Calculated properties

## SiH3SiH2 adsorbed on Si-terminated IrSi(011) (axes b < a < c)
rev-vdW-DF2 results
remark: an adsorbate has partly split
minimum adsorbate–surface Si–Ir distance: 2.33 Å
shortest bond between an Si atom of the adsorbate and an Si atom of the surface: 2.50 Å
minimum adsorbate–surface H–Si distance: 1.70 Å
maximum Si-H bond length within the adsorbate: 1.67 Å
Si–Si bond distance in the adsorbate: 2.74 Å

## SiF2 on θ = 0.25 ML O (fcc hollows, 2×2) on Ir(111), coverage 0.98 per nm², intact
rev-vdW-DF2 results
remark: a bond of the surface opens
shortest Si-Ir bond length between adsorbate and surface: 2.37 Å